First-principles data

Compound, Symmetry, Case, Method, Energy relative to the unstrained cell [meV/atom], "Uniaxial stress, positive in tension [GPa]"
BiLaO₄, C2/c, "ε_[010] = -1%, uniaxial", DFT-PBEsol, 0.676, -1.260